Calculated properties

At the transition-state theory on PBEsol level, a single Ag adatom at a B step (with a triangular microfacet) of Pt(111) (remark: the same calculation in r2SCAN+rVV10 missed its lab check on barriers) shows a rate per path of descending the step by a hop (25 °C) of 1.1e+06 s⁻¹, a rate per path of descending the step by a hop (100 °C) of 1.9e+07 s⁻¹, a rate per path of descending the step by a hop (250 °C) of 5e+08 s⁻¹ and a rate per path of descending the step by a hop (400 °C) of 3.1e+09 s⁻¹.
At the optB88-vdW//rev-vdW-DF2 level, the reaction AlCpI2* → AlCpI* + I* on Al/Co-terminated CoAl(110) (remark: the same calculation in rev-vdW-DF2 missed its lab check; close to its periodic image, so may depend on the cell's size) shows an energy of the transition state relative to the gas-phase reactant of -3.55 eV.
At the level of a mean-field microkinetic model on optB88-vdW//rev-vdW-DF2 (worse than guessing on published processes), thermal ALD of NiSi on Ni/Si-terminated NiSi(010) (axes b < a < c) from NiCp(NO), then SiH3N(CH3)2 (doses: 10 Pa for 2 s then 100 Pa for 10 s, with 5 s purges) (remark: this model missed its lab check; growth from the precursor alone may be false; the model has no sink for the precursor's carbon, so any that stays limits growth; saturation is unsure, as dense layers rebuild the surface; no growth of NiSi, with solid SiO2 favoured; that may be false, as this functional puts deposition too far uphill) shows a net Ni growth per cycle (400 °C) of 0.00 atoms/nm² and a net Si growth per cycle (400 °C) of 0.00 atoms/nm².
At the rev-vdW-DF2 on r²SCAN+rVV10 geometries level, single Cs adatom on suspended monolayer 1H (trigonal prismatic) MoS2 with one Mo site occupied by Re (remark: the same calculation in r2SCAN+rVV10 missed its lab check) shows a binding energy (at its deepest site, against the free atom, positive if bound) of 1.87 eV, an energy relative to the free atom (at the transition state for passing through) of 11.06 eV, an energy relative to an adatom on the pristine sheet (at its deepest site) of -0.02 eV and an energy relative to an adatom on the pristine sheet (at the transition state for passing through) of 12.91 eV.
According to LAK on r²SCAN geometries, an O atom (of a hydroxyl; neighbours Zn at 2.07 Å (which has 4 O), In at 2.13 Å (6 O), In at 2.19 Å (5 O); H at 0.998 Å; 1.0 Å from the defect) at interstitial H (charge +1; as a hydroxyl; nearest metals Zn at 2.4 Å, Zn at 2.4 Å, In at 2.5 Å, In at 2.6 Å and Ga at 2.7 Å) in amorphous indium gallium zinc oxide with an atomic ratio of In:Ga:Zn = 2:1:2 (remark: such values missed their lab check; a learned potential made the glass) has a quadrupole coupling C_Q of ¹⁷O of -4.16 MHz and a field-gradient asymmetry η of 0.62.
At the LAK on r²SCAN geometries level, a hydroxyl's H at an O vacancy holding two H (charge +2) in amorphous indium gallium zinc oxide with an atomic ratio of In:Ga:Zn = 1:3:6 (remark: such values missed their lab check, which had only other elements; a learned potential made the glass; some sites aren't minima in HSE06; some sites include a lasting rearrangement of the glass) shows a size of the quadrupole coupling C_Q of ²H (mean over 8 sites) of 0.236 MHz, a size of the quadrupole coupling C_Q of ²H (lowest of 8 sites) of 0.181 MHz, a size of the quadrupole coupling C_Q of ²H (highest of 8 sites) of 0.286 MHz and a scatter (1σ) of the size of the quadrupole coupling C_Q of ²H (over 8 sites) of 0.032 MHz.
At the B2GP-PLYP-D3(BJ)//ωB97X-D3(BJ) level, the gas-phase dissociative ionization e⁻ + PtCl2(PMe3) → PtCl(PMe3) + Cl⁺ + 2 e⁻ (remark: not checked against measurements; includes a large, rough spin-orbit shift) shows a thermochemical threshold energy at 0 K of 16.43 eV.
According to HISS, a near-interface Ga dangling bond (three N neighbours) with an extra F, Si3N4 on GaN(1-100) (distance from interface 1 into the GaN: 0.6 Å) (remark: one site in one model; the site was built around H, so may be tight; a lower structure may be missing; the passivant also bonds to other atoms; not checked against measurements) has a binding energy (positive if bound) relative to a free F atom (charge 0 before and after) of 5.20 eV, a binding energy (positive if bound) relative to a free F atom (Fermi level at mid-gap of GaN) of 3.76 eV and a binding energy (positive if bound) relative to a free F atom (Fermi level at the CBM of GaN) of 5.20 eV.
At the HSE06 on r²SCAN geometries level, an O atom (bonded to 2 In, 1 Ga and 1 Zn; 3.99 Å from the defect) at interstitial H (charge -1; as H on metal; nearest metals In at 1.8 Å, In at 2.0 Å, Ga at 3.2 Å, Zn at 3.3 Å and Ga at 3.5 Å) in amorphous In-Ga-Zn oxide (In:Ga:Zn = 3:1:1) (remark: such values missed their lab check; a learned potential made the glass; usually not the lowest form at this charge) shows a quadrupole coupling C_Q of ¹⁷O of 2.62 MHz.
According to binary-encounter-Bethe (BEB) theory on G0W0 levels//ωB97X-D3(BJ), gaseous Ni(allyl) (name: (allyl)nickel) (remark: not checked against measurements) has an electron-impact ionization rate coefficient (Maxwellian electrons, kT = 2 eV) of 9.3e-16 m³/s, an electron-impact ionization rate coefficient (Maxwellian electrons, kT = 3 eV) of 5e-15 m³/s, an electron-impact ionization rate coefficient (Maxwellian electrons, kT = 5 eV) of 2.4e-14 m³/s and an electron-impact ionization rate coefficient (Maxwellian electrons, kT = 10 eV) of 1e-13 m³/s.
At the HSE level, the Ga_Cd defect in cubic Mg3CdTe4 (P-43m, No. 215) (chemically ordered alloy) (remark: this method missed its lab check) shows a highest stable charge of 1 e and a lowest stable charge of -1 e.
According to HSE06+D3(BJ)//r²SCAN+rVV10, one Sb adatom on H/Si(100)-(2×1) with H–Si–Si–H dimers (remark: not checked against measurements) has an adsorption energy from the free atom (negative if bound) of -2.299 eV.
According to r²SCAN ΔSCF, a Zn atom (with a share of the trapped electrons; neighbours O at 2.03, 2.08 and 2.09 Å; nearest metal Ga at 2.50 Å; 1.66 Å from the defect) at an O vacancy holding one H (charge -1; as H on metal; the missing O was bonded to 2 Ga and 1 Zn; nearest metals Zn at 1.7 Å, Ga at 1.7 Å, Ga at 2.1 Å, Zn at 3.4 Å and Ga at 3.5 Å) in amorphous Ga-Zn oxide (Ga:Zn = 1:1) (remark: not checked against measurements; a learned potential made the glass; metals trap two of the electrons; without the cell's charged background, about 0.2 eV higher per unit of positive charge) has a core-level Zn 2p binding-energy shift (relative to its element's mean in the defect-free film) of 0.07 eV.
According to r²SCAN+rVV10, the short-circuited Rh(110)/Pca2_1-HfO2(001)/Rh(110) heterostructure (8 cation planes thick, fcc Rh strained to fit the film, abrupt single-domain model, polarization counted from cubic fluorite, polarized from bottom to top, with one O moved from the film's outermost layer into the electrode at the bottom interface, one per 79 Å², neutral cell, planes counted from the interface that the polarization points away from) (remark: not checked against measurements) has a defect-induced band shift relative to the Fermi level in cation plane 1 of -0.15 eV, a defect-induced band shift relative to the Fermi level in cation plane 2 of -0.17 eV, a defect-induced band shift relative to the Fermi level in cation plane 3 of -0.15 eV, a defect-induced band shift relative to the Fermi level in cation plane 4 of -0.12 eV, a defect-induced band shift relative to the Fermi level in cation plane 5 of -0.09 eV and a defect-induced band shift relative to the Fermi level in cation plane 6 of -0.06 eV.
At the r²SCAN+rVV10 on r²SCAN geometries level, (10-10) cleavage with Mn replacing Al atoms at the fracture plane in hexagonal aluminum nitride (AlN) (P63mc, No. 186) (B4 structure, planar density of manganese atoms 1.62/nm², equivalent to 1 in 4 primitive cells of the plane, zero net cell charge, atomic layers 1.79 Å apart at the cleavage plane, each half ending in Al and N) (remark: not checked against measurements) shows a change in the rigid work of separation per Mn atom (from the pure crystal's) of -1.55 eV, a peak traction (in rigid separation, estimated at r2SCAN's peak opening) of 42.5 GPa and a relative change in the peak traction (from the pure crystal's, estimated at r2SCAN's peak opening) of -6.2 %.
At the ωB97M-V with measured sublimation enthalpies level, the reaction Co(EtCp)2(g) + 5/3 (CH3)2NNH2(g) → Co(s) + 7 C2H4(g) + 10/3 HCN(g) (remark: this method missed its lab check) shows a reaction enthalpy at 298 K of 5.14 eV.
At the ωB97X-D3(BJ) level, gaseous CoCp(vtms)⁻ (doublet, anion of: (cyclopentadienyl)(vinyltrimethylsilane)cobalt) shows a shortest Co-C distance (center to ligand) of 1.953 Å, a longest Co-C distance (center to ligand) of 2.139 Å and a Cp-Co-vtms angle of 175 degrees.
At the optB88-vdW//rev-vdW-DF2 level, decomposition of adsorbed cyclic CCH2CHCHCHCH2CH2CH into adsorbed cyclic CCHCH2CH2CHCHCHCH plus adsorbed H on θ-CuAl2(101) with Al/Cu termination (remark: the same calculation in rev-vdW-DF2 missed its lab check) shows an activation barrier from the adsorbed reactant of 1.18 eV.
At the HSE06+rVV10 on r²SCAN+rVV10 geometries level, isolated Pb atom on substrate-free 1T-HfS2 single layer with a cross-layer S vacancy pair on nearest-neighbour top and bottom sites (remark: the same calculation in r2SCAN+rVV10 missed its lab check) shows a binding energy (at its deepest site, against the free atom, positive if bound) of 2.92 eV, an energy relative to the free atom (at the transition state for passing through) of -2.01 eV, an energy relative to an adatom on the pristine sheet (at its deepest site) of -1.11 eV and an energy relative to an adatom on the pristine sheet (at the transition state for passing through) of -0.20 eV.
According to LAK on r²SCAN geometries, a Ga atom (bonded to 5 O; 3.28 Å from the defect) at an O vacancy holding one H (charge -1; as H on metal; the missing O was bonded to 1 In and 3 Ga; nearest metals Ga at 1.8 Å, Ga at 2.0 Å, In at 2.5 Å, Ga at 2.5 Å and Ga at 3.1 Å) in amorphous indium gallium zinc oxide with an atomic ratio of In:Ga:Zn = 1:4:1 (remark: such values missed their lab check; a learned potential made the glass; metals trap two of the electrons, and in HSE06 such forms are almost never as stable as charge +1) has a quadrupole coupling C_Q of ⁷¹Ga of 12.5 MHz.
According to HSE, the Ge_La defect in hexagonal lanthana (charge -2, spin 1/2, about C1 symmetry, nucleus: La with 7 O at 2.34 to 2.81 Å, 3.89 Å from the atom with the most spin) (remark: this charge is never the stable one) has a net spin on the atom (in its Voronoi cell) of 0.005 electrons, a net p spin on the atom (in its PAW sphere) of 0.001 electrons, a net d spin on the atom (in its PAW sphere) of 0.003 electrons and a net f spin on the atom (in its PAW sphere) of 0.001 electrons.
According to HISS, the v_O–N_O center in bixbyite indium(III) oxide (net spin moment: 1 μB for charge +2, 0 μB for charge +1, metastable defect configuration for charge +2) (remark: one charge is never the lowest (negative U); such values missed their lab check) has a vertical emission energy if radiative (electron capture at charge +2) of 0.72 eV and a vertical photoionization energy (electron release from charge +1) of 3.17 eV.
At the transition-state theory with Eckart tunneling on PW6B95-D3(BJ)//ωB97X-D3(BJ) level, the gas-phase reaction MoH2Cp2 + Si(NH2)4 → MoH2(NH2)Cp + Si(NH2)3(cyclo[CHCHCHCHCH]) (second reactant: a molecular model of an amino group; surface modeled: silicon nitride) (remark: not checked against measurements; another of the model's groups binds in the highest saddle, which may lie too low; a lower saddle may exist) shows a log10 of the rate constant in cm³ molecule⁻¹ s⁻¹ (100 °C, high-pressure limit) of -50.0, a log10 of the rate constant in cm³ molecule⁻¹ s⁻¹ (200 °C, high-pressure limit) of -42.8, a log10 of the rate constant in cm³ molecule⁻¹ s⁻¹ (300 °C, high-pressure limit) of -38.0 and a log10 of the rate constant in cm³ molecule⁻¹ s⁻¹ (400 °C, high-pressure limit) of -34.7.
According to HSE, N on O's site next to a vacancy of O in MgO (Fm-3m) (charge 0, spin 1/2, about C2v symmetry, nucleus: O with 6 Mg at 2.06 to 2.14 Å, 3.68 Å from the atom with the most spin, mean of 4 alike) has a net p spin on the atom (in its PAW sphere) of 0.009 electrons.